Calculated properties

Compound	Symmetry	Case	Theory	Remark	Change in net magnetic moment [μ_B]
AlSiCN	No. 156	neutral C monovacancy (V_C), C-rich limit	r2SCAN	-	0.0
Cr5ZrP3	No. 11	neutral Zr monovacancy (V_Zr), Zr-rich limit	r2SCAN	ends as Cr on Zr's site beside a vacancy of Cr	5.8
Sn2In3PtY3	No. 189	neutral Sn monovacancy (V_Sn), Sn-rich limit	r2SCAN	ends as Pt on Sn's site, 4.9 Å from a vacancy of Pt	0.0
TaW7	Im-3m	neutral Ta vacancy, Ta-rich	r2SCAN	ends as W on Ta's site beside a vacancy of W	0.0
4H-SiC	-	neutral C monovacancy (V_C), Wyckoff 2a, (x, y, z) = (0, 0, 0.19), C-rich chemical potentials	r2SCAN	-	0.0
Al2Cu2Te3Se	No. 5	neutral Al monovacancy (V_Al), Al-rich limit	r²SCAN+rVV10	ends as Cu on Al's site beside a vacancy of Cu	1.2
AuSr2N	No. 63	neutral Sr monovacancy (V_Sr), Wyckoff position 4c at (0, 0.29, 0.25), Sr-rich limit	r2SCAN	ends as Au on Sr's site beside a vacancy of Au	0.0
Sn2SrO3	No. 54	neutral Sr monovacancy (V_Sr), Sr-rich limit	r²SCAN+rVV10	ends as Sn on Sr's site beside a vacancy of Sn	0.0
stannite CdCu2GeSe4	No. 121	neutral Ge monovacancy (V_Ge), Ge-rich limit	r2SCAN	ends as Cu on Ge's site beside a vacancy of Cu	0.0
SnGeTe2	No. 160	neutral Ge monovacancy (V_Ge), Ge-rich limit	r²SCAN+rVV10	ends as Sn on Ge's site, 4.6 Å from a vacancy of Sn	0.0